Simulation summary

Si(100)-(2×1), with one H on each dimer atom, carrying the product of Si-H* + Ru(dmpd)2 → Si-Ru(dmpd)* + Hdmpd (with further changes of bonds), reaction RuH(dmpd)* + H2 → RuH2* + Hdmpd, surface cell area 1.18 nm², p = 10 Pa by transition-state theory on rev-vdW-DF2//r²SCAN+rVV10 (remark: not checked against measurements; a higher saddle may lie on the way; includes a rearrangement of the surface; other bonds change too; the precursor's own reaction is doubtful; the product can fall back, so it assumes a further step that takes 1 s) => log10 of the site-normalized net reaction rate in s⁻¹ at 150 °C, with competing channels neglected -12.0, log10 of the site-normalized net reaction rate in s⁻¹ at 250 °C, with competing channels neglected -8.1, log10 of the site-normalized net reaction rate in s⁻¹ at 350 °C, with competing channels neglected -5.4, log10 of the site-normalized net reaction rate in s⁻¹ at 450 °C, with competing channels neglected -3.5
Ru(0001) surface covered by disordered RuO2 with 3.8 OH/nm² (Ru native-oxide model), reaction Ru(chd)(CO)3 → Ru(chd)(CO)2* + CO* (Ru(chd)(CO)3 = tricarbonyl(1,3-cyclohexadiene)ruthenium), 1.57 nm² of surface per supercell by optB88-vdW//r²SCAN+rVV10 (remark: not checked against measurements; its electronic state is in doubt; one patch of a glass that a learned potential made) => reaction energy from the separated reactants to the adsorbed products -0.92 eV
amorphous HfO2 with 6.7 OH per nm², reaction Hf(NMe2)4 → HfC8H24N4(H)* (in which the surface's O-H bond parts, with what it took from the surface in brackets; Hf(NMe2)4 = tetrakis(dimethylamido)hafnium) at a full inhibitor layer of (dimethylamino)dimethyl(3,3,3-trifluoropropyl)silane (bound by SiMe2(C2H4CF3)(NMe2) + H* → SiC5H10F3* + C2H7N; 1.7 per nm²), less one molecule per cell,, 1.19 nm² cell by HSE06-D3(BJ)//r²SCAN+rVV10 (remark: not checked against measurements; a product has no bond to the surface, and might desorb; one patch of a glass that a learned potential made) => reaction energy from the separated reactants to the adsorbed products -1.41 eV
pristine Co(0001), H2 adsorbed on a full inhibitor layer of acetic acid (bound by AcOH → C2H3O2* + ½ H2; 6.8 per nm²), surface cell area 1.47 nm², p = 10 Pa by transition-state theory on rev-vdW-DF2//r²SCAN+rVV10 (remark: r2SCAN+rVV10 missed its lab check on layers' densities and losses; includes a rearrangement of the surface) => log10 of the fractional coverage of physisorbed or chemisorbed intact molecules in equilibrium with the gas at 250 °C, not counting reactions -11.9
amorphous Ta2O5 with 4.7 OH per nm², carrying the product of O-H* + MoO2Br2 → O-MoO2Br* + HBr, reaction MoO2Br* + H2 → MoHOBr(OH)*, surface cell area 1.27 nm², p = 10 Pa by transition-state theory on ωB97M-V//r²SCAN+rVV10 (remark: not checked against measurements; one patch of a glass that a learned potential made; the precursor's own reaction is doubtful; the product can fall back, so it assumes a further step that takes 1 s; the reference surface relaxed to a lower form; the slab has a lower form; with estimated vibrations) => log10 of the site-normalized net reaction rate in s⁻¹ at 150 °C, with competing channels neglected -17.2, log10 of the site-normalized net reaction rate in s⁻¹ at 250 °C, with competing channels neglected -15.9, log10 of the site-normalized net reaction rate in s⁻¹ at 350 °C, with competing channels neglected -15.2, log10 of the site-normalized net reaction rate in s⁻¹ at 450 °C, with competing channels neglected -14.8
bare Mo(110), reaction C3H10NSi* → CH3* + C2H7NSi* at a full inhibitor layer of hexamethyldisilazane (bound by SiMe3(NHSiMe3) → SiC3H10N* + SiC3H9*; 1.3 per nm²), 1.54 nm² cell by optB88-vdW//r²SCAN+rVV10 (remark: r2SCAN+rVV10 missed its lab check on layers' densities and losses; the products may lie far above their lowest places) => ΔE_rxn to the adsorbed products -0.27 eV
amorphous Al2O3 with 7.2 OH/nm², MoCl5 adsorbed on a full inhibitor layer of octylphosphonic acid (bound by OctPO3H2 → OctPO3H2*; 4.5 per nm²), less one molecule per cell,, 1.11 nm² of surface per supercell by HSE06-D3(BJ)//r²SCAN+rVV10 (remark: not checked against measurements; one patch of a glass that a learned potential made; the reference layer relaxed to a lower form; the slab has a lower form) => non-dissociative adsorption energy (negative if bound) -1.11 eV
TiN (100), bare, MoCl5 adsorbed on a full inhibitor layer of pentanenitrile (bound by BuCN → C5H8N* + ½ H2; 2.8 per nm²), less one molecule per cell,, 1.78 nm² of surface per supercell by rev-vdW-DF2//r²SCAN+rVV10 (remark: not checked against measurements; its electronic state is in doubt) => non-dissociative adsorption energy (negative if bound) -4.82 eV
pristine Cu(111), reaction Mo(PhEt)2 → Mo(PhEt)* + PhEt* (Mo(PhEt)2 = bis(ethylbenzene)molybdenum), 1.48 nm² of surface per supercell by r²SCAN+rVV10 (remark: the saddle covers only part of the step) => smallest of the 6 scissile molybdenum–carbon bond distances at the transition state 2.24 Å, longest of the 6 scissile Mo–C bond lengths in the TS geometry 3.05 Å, lower limit of the transition-state imaginary frequency 106 cm⁻¹, ZPE contribution to the energy of the transition state measured from the separated reactants -0.10 eV
hexagonal-phase La2O3(0001) hydroxylated to 10.0 OH groups/nm², reaction [C4H9S]* + Ru(tmm)(CO)3 → [C4H9S]Ru(tmm)(CO)2* + CO (Ru(tmm)(CO)3 = tricarbonyl(trimethylenemethane)ruthenium) at a full inhibitor layer of butanethiol (bound by BuSH + OH* → C4H9S* + H2O; 5.8 per nm²), surface cell area 1.20 nm², p = 10 Pa by transition-state theory on HSE06-D3(BJ)//r²SCAN+rVV10 (remark: not checked against measurements; from a constrained structure, not a true saddle; the final products' energy is unknown; the slab has a lower form; the surface has many forms, and lower ones may exist; with estimated vibrations) => log10 of the site-normalized net reaction rate in s⁻¹ at 150 °C, with competing channels neglected -73.8, log10 of the site-normalized net reaction rate in s⁻¹ at 250 °C, with competing channels neglected -60.0, log10 of the site-normalized net reaction rate in s⁻¹ at 350 °C, with competing channels neglected -50.6
NiAl (110), bare, reaction HfCp(NMe2)3 → Hf(C5H5)(NMe2)2* + NMe2* (HfCp(NMe2)3 = (cyclopentadienyl)tris(dimethylamido)hafnium), 0.92 nm² of surface per supercell by rev-vdW-DF2//r²SCAN+rVV10 (remark: r2SCAN+rVV10 missed its lab check on barriers; crowded by its periodic images; the saddle may be that of another motion) => activation barrier relative to the adsorbed state 0.58 eV, TS energy relative to separated reactants -0.68 eV
pristine Ru(10-10), reaction MoOCl4 → MoOCl3* + Cl*, surface cell area 0.92 nm², p = 10 Pa by transition-state theory on optB88-vdW//r²SCAN+rVV10 (remark: r2SCAN+rVV10 missed its lab check on sticking probabilities; its electronic state is in doubt; other bonds change too; r2SCAN+rVV10's magnetism here may be an artefact) => log10(k_rev/s⁻¹) at 250 °C 3.7, log10 γ (γ = reaction probability per collision) at 250 °C 0.0
amorphous SiO2 with 4.1 OH/nm², Si(NCO)4 adsorbed on a full inhibitor layer of (dimethylamino)trimethylsilane (bound by SiMe3(NMe2) + H* → SiC3H9* + C2H7N; 2.8 per nm²), 1.45 nm² of surface per supercell by transition-state theory on rev-vdW-DF2//r²SCAN+rVV10 (remark: not checked against measurements; one patch of a glass that a learned potential made; the slab has a lower form; with estimated vibrations) => log10 of the rate constant for non-dissociative desorption in s⁻¹ at 150 °C 12.0
clean C54-TiSi2(001), reaction Hf(MeCp)2Me(OMe) → Hf(MeCp)2Me* + OMe* (Hf(MeCp)2Me(OMe) = methoxo(methyl)bis(methylcyclopentadienyl)hafnium), surface cell area 1.57 nm², p = 10 Pa by transition-state theory on optB88-vdW//r²SCAN+rVV10 (remark: r2SCAN+rVV10 missed its lab check on sticking probabilities; a lower, reacted state exists; the saddle may be that of another motion; the slab has a lower form) => common logarithm of the forward reaction rate coefficient (per second, from the adsorbed state) at 250 °C 10.4
bare W(110), HfCl4 adsorbed on a full inhibitor layer of acetone (bound by acetone → C3H5O* + ½ H2; 4.7 per nm²), 1.48 nm² cell by r²SCAN+rVV10 (remark: not checked against measurements; the adsorbed precursor has a lower state, perhaps behind a barrier) => non-dissociative adsorption energy (negative if bound) -0.47 eV
OH/H2O-terminated GaN(0001), with OH on 3/4 and H2O on 1/4 of the topmost Ga atoms, inhibitor layer of butanethiol (bound by BuSH + OH* → C4H9S* + H2O), 1.05 nm² of surface per supercell by HSE06-D3(BJ)//r²SCAN+rVV10 (remark: r2SCAN+rVV10 missed its lab check on layers' densities and losses; another form might fill its gaps; the slab has a lower form; this layer may not form) => saturation coverage θ_sat (filled until no sites remain or further molecules gain over 0.6 eV less than the first) 2.9 molecules per nm²
native oxide of molybdenum, modeled as amorphous MoO3 with 4.1 OH per nm², reaction MoCl5 → MoCl4* + Cl* at a full inhibitor layer of acetic acid (bound by AcOH + OH* → C2H3O2* + H2O; 4.1 per nm²), 1.46 nm² of surface per supercell by r²SCAN+rVV10 (remark: not checked against measurements; a product has no bond to the surface, and might desorb; a structure isn't fully relaxed; may be too low, as electrons probably enter the slab's coarsely sampled conduction band; one patch of a glass that a learned potential made; the reference layer relaxed to a lower form) => reaction energy from the separated reactants to the adsorbed products -1.50 eV
amorphous TiO2 with 4.1 OH/nm², reaction O-[C3H9Si]* + TiCl4 → O-TiCl3* + [C3H9Si]Cl at a full inhibitor layer of (dimethylamino)trimethylsilane (bound by SiMe3(NMe2) + H* → SiC3H9* + C2H7N; 3.4 per nm²), surface cell area 1.46 nm², p = 10 Pa by transition-state theory on rev-vdW-DF2//r²SCAN+rVV10 (remark: not checked against measurements; one patch of a glass that a learned potential made; with estimated vibrations) => log10 of the site-normalized net reaction rate in s⁻¹ at 150 °C, with competing channels neglected -8.9, log10 of the site-normalized net reaction rate in s⁻¹ at 250 °C, with competing channels neglected -7.5, log10 of the site-normalized net reaction rate in s⁻¹ at 350 °C, with competing channels neglected -6.4
hydroxylated monoclinic ZrO2(-111), with 4.5 bridging OH per nm², carrying the product of O-H* + MoO2(acac)2 → O-MoO2(acac)* + Hacac, reaction MoO2(acac)* + H2 → MoHO2* + Hacac, surface cell area 1.33 nm², p = 10 Pa by transition-state theory on ωB97M-V//r²SCAN+rVV10 (remark: not checked against measurements) => Arrhenius activation energy Ea with the adsorbed state as initial state, T = 250 °C 1.67 eV, common logarithm of the forward reaction rate coefficient (per second, from the adsorbed state) at 250 °C -4.6, log10(k_rev/s⁻¹) at 250 °C 4.7, Ea,des of the gaseous product at 250 °C (Arrhenius) 0.68 eV, log10 of the desorption rate constant of the gaseous product in s⁻¹ at 250 °C 11.2, log10 γ (γ = reaction probability per collision) at 250 °C -17.4
bare CoSi2(111), ending in a Si-Co-Si trilayer, reaction MoCl5 → MoCl4* + Cl* at a full inhibitor layer of aniline (bound by aniline → C6H6N* + H*; 3.6 per nm²), 1.10 nm² cell by r²SCAN+rVV10 (remark: an unconfirmed saddle) => transition-state Bader charge of the reacting Mo atom 1.50 e, transition-state Bader charge of the reacting Cl atom -0.56 e
amorphous Si3N4 with surface densities of 4.3 NH2 and 4.3 NH per nm², bis(1-dimethylamino-2-propoxo)copper adsorbed, surface cell area 2.33 nm², p = 10 Pa by transition-state theory on HSE06-D3(BJ)//r²SCAN+rVV10 (remark: not checked against measurements; one patch of a glass that a learned potential made; the slab has a lower form) => log10 of the fractional coverage of physisorbed or chemisorbed intact molecules in equilibrium with the gas at 250 °C, not counting reactions -1.4
wurtzite ZnO(0001) surface hydroxylated with 5.6 OH/nm² at bridging sites, reaction O-H* + HfCp(NMe2)3 → O-Hf(C5H5)(NMe2)2* + HNMe2 (HfCp(NMe2)3 = (cyclopentadienyl)tris(dimethylamido)hafnium), surface cell area 1.08 nm², p = 10 Pa by transition-state theory on HSE06-D3(BJ)//r²SCAN+rVV10 (remark: r2SCAN+rVV10 missed its lab check on sticking probabilities; a lower path may exist; a lower, reacted state exists; includes a rearrangement of the surface; other bonds change too; the adsorbed molecule has a nearly broken bond; the polar slab has an unscreened field) => Arrhenius activation energy Ea with the adsorbed state as initial state, T = 250 °C 0.07 eV, common logarithm of the forward reaction rate coefficient (per second, from the adsorbed state) at 250 °C 11.9